Computed values

[r2SCAN + spin-orbit coupling] BaSr2As4 in Fdd2: hole-band spin splitting = 1 meV, conduction band spin-splitting energy = 0.00 meV
[r2SCAN] WMo2 in Cmcm: PDOS(E_F) of tungsten 5d orbitals per eV per atom of W = 0.34, PDOS(E_F) of molybdenum 4d orbitals per eV per atom of Mo = 0.44
[r2SCAN] ScTi4In5 in P4/mmm: nearest-neighbour bond length d(Ti–In) = 3.00 Å, NN In–In separation = 3.02 Å, NN Sc–Sc separation = 3.02 Å, NN Ti–Ti separation = 3.02 Å
[r2SCAN] HfZrCu6 in R-3: N(E_F) with SOC = 0.68 per eV per atom, cohesive energy with SOC = 4.47 eV per atom
[r2SCAN] TaSbO4 in Pna21: energy separation ΔE to the next valence band = 0.00 eV
[r2SCAN+rVV10] YMg2Bi2 in P-3m1: Y 4d PDOS per atom integrated over occupied states = 2.2, occupied Y 4d band center relative to the Fermi level = -2.72 eV, Bi 6s PDOS per atom integrated over occupied states = 1.7, occupied Bi 6s band center relative to the Fermi level = -12.13 eV, Bi 6p PDOS per atom integrated over occupied states = 4.5, occupied Bi 6p band center relative to the Fermi level = -3.65 eV
[r2SCAN] TaPtGa in P63/mmc: ⟨V_Bader⟩(Ta) = 14.0 Å3, ⟨V_Bader⟩(Pt) = 20.8 Å3, ⟨V_Bader⟩(Ga) = 12.4 Å3
[r2SCAN] CuZnAl2 in R-3m: Cu 3d PDOS per atom integrated over occupied states = 9.7, occupied Cu 3d band center relative to the Fermi level = -3.85 eV, Zn 3d PDOS per atom integrated over occupied states = 9.9, occupied Zn 3d band center relative to the Fermi level = -7.97 eV, Al 3p PDOS per atom integrated over occupied states = 2.6, occupied Al 3p band center relative to the Fermi level = -4.38 eV
[r2SCAN] Sr3Ir7Ga2 in R-3m: intensity reflection coefficient at 450 nm = 61 %, intensity reflection coefficient at 550 nm = 62 %, intensity reflection coefficient at 633 nm = 69 %, intensity reflection coefficient at 650 nm = 70 %
[r2SCAN+rVV10] Rb2TcI6 in Fm-3m: mean Tc spin moment together with the spin it induces in its surroundings = 3 μ_B
[r2SCAN+rVV10] C6H7N2NaO6 in P-1: V_zz(Na) = -0.99 ×10²¹ V/m², Na-site field-gradient asymmetry parameter = 0.83, Na quadrupolar coupling constant C_Q (absolute value) = 2.49 MHz, frequency of the uppermost Na NQR line = 1.38 MHz
[r2SCAN] K2Zr3OF12 in R-3m: pressure coefficient of the band gap dE_g/dP = 46.4 meV/GPa, calculated hydrostatic deformation potential of the gap (dE_g/dlnV) = -2.58 eV, calculated rate of change of the minimum vertical gap with the natural logarithm of volume = -2.61 eV, B = 55.7 GPa